Within r2SCAN meta-GGA, PdPtSi2 (Pmc21) is found to have a mass density of 9.95 g/cm³, a decomposition energy ΔE$_{d}$ (compound minus competing phases) of 14 meV per atom, an atomization energy per atom of 5.38 eV/atom and a Fermi-level density of states of 0.25 per eV per atom. Ni$_{12}$Ti$_{3}$Sc (P$\bar{6}$m2) was studied in r2SCAN meta-GGA, where its mass density equals 7.99 g/cm³, its decomposition energy ΔE$_{d}$ (compound minus competing phases) equals 5 meV per atom, its atomization energy per atom equals 5.06 eV/atom and its Fermi-level density of states equals 0.51 per eV per atom. La2ZnO2 (I4/mmm) was studied in r2SCAN meta-GGA, where its mass density equals 5.69 g/cm³, its decomposition energy ΔE$_{d}$ (compound minus competing phases) equals 92 meV per atom, its atomization energy per atom equals 5.49 eV/atom and its Fermi-level density of states equals 0.50 per eV per atom. V$_{2}$O$_{5}$·3H$_{2}$O (P1) was studied in r2SCAN+rVV10, where its mass density equals 2.41 g/cm³ and its atomization energy per atom equals 4.57 eV/atom. In the lab, V2O5(H2O)3 (navajoite) shows a density of 2.56 g/cm³. ZnSBr$_{2}$ (R3m) was studied in r2SCAN meta-GGA, where its mass density equals 3.30 g/cm³, its decomposition energy ΔE$_{d}$ (compound minus competing phases) equals 41 meV per atom and its atomization energy per atom equals 2.50 eV/atom. Within r2SCAN meta-GGA, ScB$_{3}$C$_{3}$ (P6$_{3}$/mcm) is found to have a mass density of 2.62 g/cm³, a decomposition energy ΔE$_{d}$ (compound minus competing phases) of 61 meV per atom, an atomization energy per atom of 6.83 eV/atom and a Fermi-level density of states of 0.02 per eV per atom. Within r2SCAN meta-GGA, lithium metatantalate (LiTaO$_{3}$) (P$\bar{1}$) is found to have a mass density of 6.74 g/cm³ and an atomization energy per atom of 6.47 eV/atom. Experiment gives LiTaO3 (trigonal (3m), R3c) a density of 7.46 g/cm³ (single crystal). palladium(IV) oxide (PdO$_{2}$) (Pa$\bar{3}$) was studied in r2SCAN meta-GGA, where its mass density equals 7.86 g/cm³, its decomposition energy ΔE$_{d}$ (compound minus competing phases) equals 69 meV per atom, its atomization energy per atom equals 3.64 eV/atom and its Fermi-level density of states equals 0.43 per eV per atom. Experimentally, PdO2 (rutile, P42/mnm) has a density of 7.44 g/cm³ (powder, pycnometric). Rh$_{20}$As$_{3}$P$_{8}$ (P4/mmm) was studied in r2SCAN meta-GGA, where its mass density equals 9.08 g/cm³, its decomposition energy ΔE$_{d}$ (compound minus competing phases) equals 30 meV per atom, its atomization energy per atom equals 5.41 eV/atom and its Fermi-level density of states equals 0.33 per eV per atom. Within r2SCAN meta-GGA, Sc4SiTe4 (I4/m) is found to have a mass density of 4.84 g/cm³, a decomposition energy ΔE$_{d}$ (compound minus competing phases) of 175 meV per atom, an atomization energy per atom of 4.46 eV/atom and a Fermi-level density of states of 0.43 per eV per atom. Within r2SCAN meta-GGA, TlPd$_{3}$Fe (Cmmm) is found to have a mass density of 11.94 g/cm³, a decomposition energy ΔE$_{d}$ (compound minus competing phases) of 23 meV per atom, an atomization energy per atom of 3.99 eV/atom and a Fermi-level density of states of 0.35 per eV per atom. Within rev-vdW-DF2, gallium monosulfide (GaS) (R3m) is found to have a mass density of 3.86 g/cm³ and a decomposition energy ΔE$_{d}$ (compound minus competing phases) of -91 meV per atom. Measurements on GaS (P63/mmc) find a density of 3.86 g/cm³ (298 K). Within r2SCAN meta-GGA, GdCeSb$_{2}$ (R$\bar{3}$m) is found to have a mass density of 6.93 g/cm³, a decomposition energy ΔE$_{d}$ (compound minus competing phases) of 3 meV per atom, an atomization energy per atom of 4.65 eV/atom and a Fermi-level density of states of 0.29 per eV per atom. Within r2SCAN+rVV10, K$_{4}$SiSe$_{2}$S$_{2}$ (P2$_{1}$2$_{1}$2) is found to have a mass density of 2.50 g/cm³, a decomposition energy ΔE$_{d}$ (compound minus competing phases) of 70 meV per atom and an atomization energy per atom of 3.49 eV/atom. RhTbO$_{3}$ (P2$_{1}$/m) was studied in r2SCAN+rVV10, where its mass density equals 9.17 g/cm³ and its decomposition energy ΔE$_{d}$ (compound minus competing phases) equals 27 meV per atom. MnV2Se3 (P63/mmc) was studied in r2SCAN meta-GGA, where its mass density equals 5.71 g/cm³, its decomposition energy ΔE$_{d}$ (compound minus competing phases) equals 44 meV per atom and its atomization energy per atom equals 4.34 eV/atom.